vacancy on the P site near the interface of Al2O3 and In-terminated InP (001), 7.9 Å into the InP from interface 2, the lower cation-terminated (001) face of InP against Al2O3, at a site bonded to 4 In by DFT-HSE06 (remark: one site in one model; this method missed its lab check; includes rebonding) -> mass-weighted displacement ΔQ between the charge states (+3/+1) 20.0 amu^½ Å
elemental silicon-I, substitutional Au dopant complexed with interstitial Si, net magnetization 1 μB (q = 0), 0 μB (q = -1), metastable geometry for q = 0 by DD-r²SCAN (remark: it has rearranged away from the named sites; one charge is never the lowest (negative U)) -> mass-weighted displacement ΔQ between the charge states (0/-1) 16.44 amu^½ Å, largest displacement of an atom between the charge states (0/-1) 1.11 Å
4H-carborundum (space group P63mc), Si-on-C antisite complexed with the H interstitial, hexagonal C site, spin moment 1 μB in charge state 0 and 0 μB in charge state -1, metastable in charge state -1 by DFT-HSE06 (remark: one charge is never the lowest (negative U)) -> mass-weighted displacement ΔQ between the charge states (0/-1) 1.18 amu^½ Å, largest displacement of an atom between the charge states (0/-1) 0.46 Å
hafnium zirconate (space group Pc), S replacing O, on the O sublattice with 2 Hf and 1 Zr neighbours, average bond length 2.11 Å, total magnetization 1 μB for q = +3 and 0 μB for q = +2, in a metastable structure at q = +3 by DFT-r2SCAN (remark: one charge is never the lowest (negative U); one charge would lose its carrier to a band) -> mass-weighted displacement ΔQ between the charge states (+3/+2) 2.60 amu^½ Å, largest displacement of an atom between the charge states (+3/+2) 0.23 Å
zinc-blende GaAs (space group F-43m), Se on As's site next to a vacancy of As, net spin 0 μB at charge 0 and 1 μB at charge -1 by DFT-r2SCAN (remark: one charge is never the lowest (negative U); the same atoms are lower as another defect; it has rearranged away from the named sites) -> mass-weighted displacement ΔQ between the charge states (0/-1) 17.22 amu^½ Å, largest displacement of an atom between the charge states (0/-1) 1.75 Å
carbon (space group Fd-3m), substitutional Ge dopant complexed with a substitutional Mg dopant, spin state with total moment 1 μB for defect charge +1 and 0 μB for defect charge 0 by DD-r²SCAN (remark: it has rearranged away from the named sites) -> mass-weighted displacement ΔQ between the charge states (+1/0) 0.72 amu^½ Å, largest displacement of an atom between the charge states (+1/0) 0.11 Å
an O vacancy near the interface of Hf0.5Zr0.5O2/SiO2 on Si(001), 0.6 Å into the amorphous SiO2 from interface 2, the first interface of SiO2 with Hf0.5Zr0.5O2, at a site bonded to 2 Si by DFT-HSE06 (remark: one site in one model; one charge is only metastable; not converged with the cell's size; this method missed its lab check; includes rebonding) -> mass-weighted displacement ΔQ between the charge states (+2/0) 20.9 amu^½ Å
V_O defect in the vicinity of the interface between a-Al2O3 and the (11-20) surface of ZnO, site in the amorphous Al2O3 film, 2.1 Å off interface 1, CN = 3 (Al) by DFT-HSE06 (remark: one site in one model; one charge is only metastable; not converged with the cell's size; a lower structure may be missing; this method missed its lab check; includes rebonding) -> mass-weighted displacement ΔQ between the charge states (+2/0) 17.7 amu^½ Å